Simulation summary

Within LDA on r²SCAN+rVV10 geometries, a shorted metal-ferroelectric-metal structure of Pca2_1 Hf0.5Zr0.5O2(001) with Ta-terminated TaN(111) as top and bottom electrodes (ordered-alloy film of 8 cation layers, rocksalt TaN strained to the film lattice, monodomain with sharp interfaces, P relative to cubic fluorite, 1/2 H added per outermost cation at the top interface, P directed away from the top electrode) (remark: not checked against measurements; an electrode reconstructed in the reference capacitor; includes any change in the interface's reconstruction) is found to have a ΔE relative to the stoichiometric interface, H2 reference at 0 K, uncorrected of -1.01 eV per H added.
Within LDA on r²SCAN+rVV10 geometries, an MFM capacitor at V = 0 (film: Pca21 ZrO2 (001), both electrodes: Mo (110)) (8 cation planes thick, bcc Mo strained to fit the film, abrupt single-domain model, polarization counted from cubic fluorite, with 1/2 H added for each outermost cation at its top interface, polarized away from the top interface) (remark: not checked against measurements; includes any change in the interface's reconstruction) is found to have a ΔE relative to the stoichiometric interface, H2 reference at 0 K, uncorrected of -0.63 eV per H added.
an MFM capacitor at V = 0 (film: Pca21 HfO2 (001), both electrodes: Mo (110)) (8 cation planes thick, bcc Mo strained to fit the film, abrupt single-domain model, polarization counted from cubic fluorite, with 1/2 H added for each outermost cation at its top interface, polarized away from the top interface) was studied in PBEsol with a finer k-mesh on r²SCAN+rVV10 geometries (remark: not checked against measurements; includes any change in the interface's reconstruction), where its ΔE relative to the stoichiometric interface, H2 reference at 0 K, uncorrected equals -0.48 eV per H added.